## amorphous Ga-Zn mixed oxide with a molar Ga-to-Zn ratio of 5:1, O atom (bonded to 3 Ga; 3.33 Å from the defect) at interstitial H (charge +1; as a hydroxyl; nearest metals Ga at 2.4 Å, Zn at 2.5 Å, Zn at 2.5 Å, Ga at 2.6 Å and Ga at 2.8 Å)
LAK on r2SCAN geometries results
remark: such values missed their lab check; a learned potential made the glass
¹⁷O NMR quadrupolar coupling parameter C_Q: 5.83 MHz

## pristine TiN(100), surface Ti atom (bonded to 5 N, and to C of the adsorbate; level with the adsorbate-free surface's top heavy atom) beside the adsorbed product of the step CoCp(CO)2 → Co(C5H5)(CO)* + CO*, coverage 0.86 per nm²
PBEsol ΔSCF on r2SCAN+rVV10 geometries results
remark: its lab check passed, but had no case like this; its calibration, in a metal, may not carry over; the product may have lower forms
Ti 2p3/2 binding energy (referenced to the Fermi level, calibrated to one measured line): 454.70 eV

## gas-phase abstraction Nb((CH3)3CN)(N(CH3)2)3 + CH3 → Nb(CH3C(CH2)(CH3)N)(N(CH3)2)3 + CH4
ωB97X-D3(BJ) results
length of the reacting C–H bond in the first reactant: 1.10 Å
C–H Mayer bond order in the first reactant (reacting bond): 0.96
Hirshfeld charge q_Nb in reactant 1: 0.78 e
Hirshfeld partial charge on C at the reaction center of the first reactant: -0.12 e

## gas-phase dissociative electron attachment e⁻ + Sc(allyl)3 → Sc(allyl)2 + allyl⁻
B2GP-PLYP-D3(BJ)//ωB97X-D3(BJ) results
remark: not checked against measurements
minimum energy thermochemically required for the reaction at 0 K: 2.70 eV

## Co(iPr-dad)2 adsorbed on Co/Si-terminated CoSi2(110), iPr-dad: 1,4-diisopropyl-1,4-diazabutadiene
rev-vdW-DF2 results
ΔE$_{ZPE}$ upon adsorption: 0.03 eV
total net Bader charge summed over the adsorbate atoms: 0.15 e
work-function difference between the surface with and without the adsorbate, one adsorbate per 1.62 nm²: -1.33 eV
harmonic ν$_{max}$ of the adsorbate: 3088 cm^-1

## zinc-blende ZnSe (space group F-43m), Cu on Zn's site, charge -1, atom: Zn with 4 Se at 2.42 to 2.47 Å, 4.0 Å from the defect
HSE06 ΔSCF on r2SCAN geometries results
remark: such values missed their lab check, which had only other elements
Zn 2p core-level binding energy shift from the defect-free crystal: -0.41 eV

## AlAs (space group F-43m), (111) surface, 19.7 Å slab, with a stepped cut in a cell of 8.03 × 8.03 Å at 60°, on one of the slab's two faces, for the Al atom 2.46 Å below the outermost atom
r²SCAN results
remark: may depend on the slab's thickness
Bader charge: 2.00 e
d$_{min}$(Al-As): 2.453 Å

## Sn at the Σ3 (111)[1-10] symmetric tilt grain boundary in bcc W, substituting for W, 2.87 solute atoms per nm²
PBEsol + Landauer transport results
remark: the same calculation in r2SCAN missed its lab check on pure metals' clean boundaries; may not be converged
increase in resistance-area product over the clean boundary: 0.15 fΩ m²
AR: 1.56 fΩ m²
mean reflection coefficient for electrons: 59.2 %
conductance per area from the Landauer formula: 0.3791 ×10¹⁵ S/m²

## Ge interstitial in a-AlN, charge +4, Fermi level at mid-gap, mean over cells' lowest sites
r²SCAN results
remark: not checked against measurements; a learned potential made the glass
dissolution energy relative to bulk Ge: 5.22 eV
solution energy with a gas-phase Ge atom as reference: 1.35 eV

## SiH$_{3}$N(CH$_{3}$)$_{2}$* → SiH$_{2}$N(CH$_{3}$)$_{2}$* + H* on Ni/Si-terminated NiSi(111) with 0.6 iPr-dad per nm², 1.54 nm² cell, iPr-dad: 1,4-diisopropyl-1,4-diazabutadiene
rev-vdW-DF2 results
remark: this method missed its lab check on clean surfaces' barriers; an adsorbed state may be short-lived
activation barrier relative to the adsorbed reactant: 0.05 eV

## tetragonal SrTiO3 (space group I4/mcm), Os on Ti's site, charge -1, spin 1/2, about C4h symmetry, nucleus: O with 2 Ti at 1.94 to 1.98 Å and 2 Sr at 2.67 to 2.70 Å, 4.26 Å from the atom with the most spin, mean of 4 alike
PBEsol on HSE06 geometries results
remark: some of the distortion may be the host's own
¹⁷O Fermi contact term: -0.28 MHz
A$_{dip}$(¹⁷O) (A∥ = A$_{iso}$ + 2A_dip): -0.89 MHz
¹⁷O quadrupole coupling constant: -0.52 MHz
integrated spin magnetization in the atom's Voronoi volume: 0.006 electrons

## gaseous LaH(iPr)2, name: hydridodiisopropyllanthanum
G0W0@ωB97X-D3(BJ)//ωB97X-D3(BJ) results
remark: not checked against measurements
binding energy of occupied level 7 counted down from the HOMO, degenerate levels counted once: 14.2 eV
binding energy of occupied level 8 counted down from the HOMO, degenerate levels counted once: 14.5 eV
binding energy of occupied level 9 counted down from the HOMO, degenerate levels counted once: 14.9 eV
binding energy of occupied level 10 counted down from the HOMO, degenerate levels counted once: 15.4 eV
binding energy of occupied level 11 counted down from the HOMO, degenerate levels counted once: 18.5 eV
binding energy of occupied level 12 counted down from the HOMO, degenerate levels counted once: 22.3 eV

## amorphous SiOₓ with x = 1.75 (modelled as Si40O70), reaction Si-Si + NH3 → Si-NH2 + H-Si of one molecule with one Si-Si bond, at one 2.32 Å bond picked as typical, with the attacked Si bonded to 3 O and 1 Si, and the leaving Si to 2 O and 2 Si at angles of 106°, 106° and 117° to the bond, before the molecule comes
r2SCAN+rVV10 results
remark: the glass is a bond-switching model
QTAIM charge of the attacked Si center: 2.26 e
Bader charge on the leaving Si atom: 1.89 e

## hydroxylated α-cristobalite SiO$_{2}$(101) (single silanols, 4.9 OH/nm²), reaction O-AlH2(NEtMe2)* + NH3 → O-AlH(NH2)(NEtMe2)* + H2 (co-reactant's ligand exchange; following O-H* + AlH3(NEtMe2) → O-AlH2(NEtMe2)* + H2; the grafted Al is bonded to one O of the surface), 1.63 nm² cell
r2SCAN+rVV10 results
remark: not checked against measurements
reactant adsorption energy (negative if bound): -0.77 eV
final-state energy with the by-product desorbed, referenced to the isolated reactants: -0.92 eV
ΔE$_{rxn}$ (separated reactants → separated products, best site found): -0.98 eV
relative energy of the adsorbed product state before desorption (separated reactants = 0): -0.99 eV
desorption energy of the gas-phase product: 0.07 eV

## thermal ALD of Mo on Mo(111) using Mo(N(CH$_{3}$)$_{2}$)4 and O$_{3}$, doses: 10 Pa for 2 s then 100 Pa for 10 s, with 5 s purges
a mean-field microkinetic model on r2SCAN+rVV10//rev-vdW-DF2 (worse than guessing on published processes) results
remark: this model missed its lab check; the growth of metal is probably false, as such processes give oxides; the model has no sink for the precursor's carbon, so any that stays limits growth; saturation is unsure, as dense layers rebuild the surface
ALD window start temperature (temperature scan 50 to 400 °C): 325 °C

## non-crystalline In–Ga–Zn oxide with [In]:[Ga]:[Zn] = 3:1:1, O atom (bonded to 1 In and 2 Zn; 3.55 Å from the defect) at interstitial H (charge -1; as a hydroxyl; nearest metals Zn at 2.4 Å, Zn at 2.7 Å, In at 2.7 Å, In at 2.9 Å and In at 2.9 Å)
r²SCAN results
remark: not checked against measurements; a learned potential made the glass; metals trap two of the electrons, and in HSE06 such forms are almost never as stable as charge +1; includes a lasting rearrangement of the glass; without the cell's charged background, about 0.2 eV higher per unit of positive charge; with the core hole its sign may differ
initial-state O 1s core-level binding energy shift relative to the O average in the defect-free film: -0.58 eV
initial-state ΔBE(O 1s) vs. the same atom without the defect: 0.08 eV

## Nb on Hf's site near the interface of monoclinic HfO2(001) on amorphous SiO2, 1.0 Å into the monoclinic HfO2 from interface 2, at a site bonded to 7 O
HSE06 results
remark: one site in one model
net spin polarization N↑ − N↓ in charge state -1: 2 μB
minimum bond length at the Nb atom (Nb–O bond), charge state -1: 1.983 Å
IAO partial charge on Nb (charge state -1): 1.33 e
Hirshfeld spin population of the most spin-polarized atom, Nb, charge state -1: 1.46 μB

## ordered Hf$_{0.5}$Zr$_{0.5}$O$_{2}$ (space group Pc, No. 7), pair made of Hf-site Ti and O-site C, polar orthorhombic phase, Hf and Zr in alternate (001) planes, charge +1, spin 1/2, on the O site with 2 Hf and 1 Zr at a mean 2.11 Å, about C1 symmetry, nucleus: Hf with 6 O at 2.10 to 2.29 Å and 1 C at 2.29 Å, 2.29 Å from the atom with the most spin
DD-PBE0 on HSE06 geometries results
remark: hardly checked against measurements for such a metal; this charge is never the stable one; the isotropic part lacks core polarization
A$_{iso}$(¹⁷⁷Hf): 57.8 MHz
¹⁷⁷Hf anisotropic hyperfine parameter b (A∥ = a + 2b): 8.36 MHz

## SiH$_{3}$CH$_{3}$* → SiH$_{2}$CH$_{3}$* + H* on the Si-terminated tetragonal MoSi$_{2}$(112) surface with 2.4 (CH$_{3}$)$_{3}$CN/nm² preadsorbed, 1.65 nm² cell
RPBE//rev-vdW-DF2 results
reverse barrier height, E$_{b}$,rev, from products at infinite separation on the surface: 1.90 eV
energy of the activated complex relative to the reactant in the gas phase: 2.00 eV

## amorphous Ga-Zn oxide (Ga:Zn = 1:2), O atom (bonded to 1 Ga and 2 Zn at 1.81 to 1.95 Å), defect-free, quenched sample 3
r²SCAN results
remark: such values missed their lab check; a learned potential made the glass
¹⁷O NMR quadrupolar coupling parameter C_Q: 5.43 MHz
quadrupolar asymmetry: 0.45

## amorphous In-Zn mixed oxide with a molar In-to-Zn ratio of 2:1, O atom (bonded to 1 In and 3 Zn; to 2 In and 2 Zn without the defect; 2.82 Å from the defect) at an O vacancy (charge 0; the missing O was bonded to 1 In and 2 Zn; nearest metals Zn at 1.7 Å, In at 1.8 Å, Zn at 2.4 Å, In at 3.5 Å and In at 3.5 Å)
HSE06 on r2SCAN geometries results
remark: such values missed their lab check; a learned potential made the glass; includes a lasting rearrangement of the glass
¹⁷O NMR quadrupolar coupling parameter C_Q: 3.52 MHz

## atomic Cl adsorbed on Si-terminated C54-TiSi2(111) precovered with 3.9 (Cp) per nm², 1.82 nm² cell
optB88-vdW//rev-vdW-DF2 results
remark: the same calculation in rev-vdW-DF2 missed its lab check on clean surfaces; the surface itself rearranges; the layer has a lower arrangement that the search missed
E$_{ads}$ (negative if bound): -3.40 eV

## ruthenium metal (space group P6$_{3}$/mmc, No. 194), F–F complex, with each F sitting off-centre in its own Ru vacancy,, 96-site supercell, 3.73 Å apart, on lattice sites 3.79 Å apart, sharing no host neighbours, each F beside 3 Ru
r²SCAN results
remark: this method missed its lab check on indium's pairs in Cu and Ag; may include binding to the vacancy beside F
binding energy E$_{b}$ (positive values indicate an attractive interaction): 0.003 eV

## 4H-silicon carbide, pair made of Si-site vanadium and Si-site Sc, on the quasi-cubic site of Si and the quasi-cubic site of Si, net spin 0 μB at charge 0 and 1 μB at charge -1, in a metastable form at charge 0
HSE06 results
ΔQ in the one-dimensional configuration coordinate diagram (0/-1): 0.60 amu^½ Å
maximum atomic displacement between charge states 0 and -1: 0.07 Å